DFT results

Mo diffusing along the (11-21)[1-100] STGB of hcp Ru / r²SCAN (remark: this method missed its lab check) / Q = E_f + Em along [1-100] (E_f = 0 if no defect must form) 3.25 eV / Q = E_f + Em along [11-2-6] (E_f = 0 if no defect must form) 3.25 eV / activation energy in the easiest direction minus the bulk value -2.01 eV / Qgb,min − Q_bulk + E_seg -2.19 eV
Bi migration in bulk fcc Ir / RPBE (remark: the same calculation in r2SCAN missed its lab check) / Ea (diffusion, incl. any defect formation) 3.26 eV
Al grain-boundary diffusion in fcc Rh along the Σ5 (310)[001] symmetric tilt boundary / PBEsol (remark: the same calculation in r2SCAN missed its lab check) / Q = E_f + Em along [1-30] (E_f = 0 if no defect must form) 2.40 eV
Ru migration in bulk fcc Cu / RPBE (remark: the same calculation in r2SCAN missed its lab check) / Ea (diffusion, incl. any defect formation) 2.20 eV